According to rev-vdW-DF2, the reaction TaH(Cp)* → Ta(Cp)* + H* on Si-terminated TaSi2(10-12) (remark: this method missed its lab check) has an activation barrier from the adsorbed reactant of 0.58 eV.
At the optB88-vdW//rev-vdW-DF2 level, the reaction CH3C* → CH3* + C* on Al-terminated Al3Ta(110) (remark: the same calculation in rev-vdW-DF2 missed its lab check) shows an activation barrier from the adsorbed reactant of 1.97 eV.
At the rev-vdW-DF2 level, the reaction Si2* → 2 Si* on Si-terminated tetragonal MoSi2(112) (remark: this method missed its lab check; the surface itself rearranges; the saddle has no imaginary mode on a rigid slab) shows an activation barrier from the adsorbed reactant of 0.22 eV.
According to r2SCAN+rVV10//rev-vdW-DF2, SiHCH3(ads) → SiCH3(ads) + H(ads) on Si-terminated Mo3Si(110) (remark: the same calculation in rev-vdW-DF2 missed its lab check; the top lies below the separated reactants or products) has an activation barrier from the adsorbed reactant of 0.18 eV.
At the optB88-vdW//rev-vdW-DF2 level, the surface reaction CHCHCCHCHC_ads → CCHCHCCHC_ads + H_ads on single-crystal Co(0001) (remark: the same calculation in rev-vdW-DF2 missed its lab check) shows an activation barrier from the adsorbed reactant of 0.53 eV.
At the optB88-vdW//rev-vdW-DF2 level, the reaction cyclo[C(CH2CH3)CH2CH2CH2CH]* → cyclo[C(CH2CH3)CH2CH2CHCH]* + H* on Al-terminated RuAl(100) (remark: the same calculation in rev-vdW-DF2 missed its lab check) shows an activation barrier from the adsorbed reactant of 0.89 eV and an energy of the transition state relative to the gas-phase reactant of -0.22 eV.
At the optB88-vdW//rev-vdW-DF2 level, Mo(NH2)(HF)F_ads → Mo(NH2)F_ads + HF_ads on Mo2N(001) (β phase, Mo/N surface termination) (remark: the same calculation in rev-vdW-DF2 missed its lab check) shows an activation barrier from the adsorbed reactant of 0.08 eV.
According to optB88-vdW//rev-vdW-DF2, the reaction Cu(CF3C(O)CC(CF3)O)(vtms)* → Cu(vtms)* + CF3C(O)CC(CF3)O* on Al-terminated θ-CuAl2(001) (vtms: vinyltrimethylsilane, SiC5H12) (remark: the same calculation in rev-vdW-DF2 missed its lab check) has an activation barrier from the adsorbed reactant of 0.97 eV.
According to optB88-vdW//rev-vdW-DF2, the surface reaction CH3CH2CHCH2_ads → CH3CHCHCH2_ads + H_ads on single-crystal Ir(111) (remark: the same calculation in rev-vdW-DF2 missed its lab check) has an activation barrier from the adsorbed reactant of 0.56 eV and an energy of the transition state relative to the gas-phase reactant of -0.85 eV.
According to optB88-vdW//rev-vdW-DF2, the surface reaction CHCOH_ads → CCOH_ads + H_ads on single-crystal Ru(10-11) (remark: the same calculation in rev-vdW-DF2 missed its lab check) has an activation barrier from the adsorbed reactant of 0.78 eV and an energy of the transition state relative to the gas-phase reactant of -3.08 eV.
At the rev-vdW-DF2 level, SiH2N(CH3)2* dissociation to SiHN(CH3)2* and H* on NiSi(010) with mixed Ni/Si termination (indexed with b < a < c) (remark: this method missed its lab check) shows an activation barrier from the adsorbed reactant of 0.18 eV.
At the RPBE//rev-vdW-DF2 level, Al(C2H5)F2* → AlF2* + C2H5* on Al/Ir-terminated IrAl(110) (remark: the saddle has no imaginary mode on a rigid slab; an earlier saddle may be higher) shows an activation barrier from the adsorbed reactant of 0.40 eV and an energy of the transition state relative to the gas-phase reactant of -0.87 eV.
At the RPBE//rev-vdW-DF2 level, SiHF2* dissociation into SiHF* and F* on the Si-terminated C49-TiSi2(021) surface (a < c < b) shows an activation barrier from the adsorbed reactant of 0.71 eV.
According to RPBE//rev-vdW-DF2, the reaction CH2NH2* → CHNH2* + H* on Si-terminated IrSi(011) (axes b < a < c) has an activation barrier from the adsorbed reactant of 0.67 eV.
According to RPBE//rev-vdW-DF2, the surface reaction HCOOH_ads → CHOH_ads + O_ads on single-crystal Ni(111) has an activation barrier from the adsorbed reactant of 1.40 eV and an energy of the transition state relative to the gas-phase reactant of 1.34 eV.
At the rev-vdW-DF2 level, the reaction Ta(cyclo[CCHCHCHCH])* → Ta* + cyclo[CCHCHCHCH]* on N-terminated ε-TaN(10-11) (remark: this method missed its lab check; a much lower path may exist) shows an activation barrier from the adsorbed reactant of 2.51 eV.
According to rev-vdW-DF2, the surface reaction CH3NH_ads → CH2NH_ads + H_ads on single-crystal Mo(111) (remark: this method missed its lab check) has an activation barrier from the adsorbed reactant of 0.67 eV.
At the RPBE//rev-vdW-DF2 level, the reaction CH3N* → CH2N* + H* on Hf/N-terminated HfN(100) (remark: the program warned about an electronic state) shows an activation barrier from the adsorbed reactant of 0.74 eV.
According to RPBE//rev-vdW-DF2, C6* (chain) → CCCCC* + C* on Rh(211) (chain-C6: a chain of bare carbon atoms) has an activation barrier from the adsorbed reactant of 1.12 eV.
At the optB88-vdW//rev-vdW-DF2 level, the elementary step CHCHCHCC* + * → CHCHCC* + CH* on Cu(111) (remark: the same calculation in rev-vdW-DF2 missed its lab check) shows an activation barrier from the adsorbed reactant of 1.72 eV.
At the r2SCAN+rVV10//rev-vdW-DF2 level, the surface reaction SiH2OCH3_ads → CH3O_ads + SiH2_ads on NbSi2(10-12), Si termination (remark: the same calculation in rev-vdW-DF2 missed its lab check; the surface itself rearranges) shows an activation barrier from the adsorbed reactant of 0.17 eV.
At the rev-vdW-DF2 level, the reaction CHCHCHCHC* → CHCHCHC* + CH* on N/Ti-terminated TiN(100) (remark: this method missed its lab check) shows an activation barrier from the adsorbed reactant of 1.10 eV.
According to r2SCAN+rVV10//rev-vdW-DF2, ligand dissociation over Si-terminated NiSi2(111) (*Ni(CH3N(CH3)CH2CHN(CH3)CH3) → *Ni + *CH3N(CH3)CH2CHN(CH3)CH3) (remark: the same calculation in rev-vdW-DF2 missed its lab check; an earlier saddle may be higher) has an activation barrier from the adsorbed reactant of 0.92 eV.
At the rev-vdW-DF2 level, the transfer of one hydrogen atom from SiH2Cl2* to the surface, leaving SiHCl2*, on Cl-modified CoSi(100) (Co/Si-terminated, 8.5 preadsorbed Cl/nm²) (supercell area of 1.17 nm²) (remark: this method missed its lab check on clean surfaces' barriers; the surface itself rearranges; it may split as it lands; getting through the layer probably has a higher barrier; the top lies below the separated reactants or products) shows an activation barrier from the adsorbed reactant of 0.85 eV.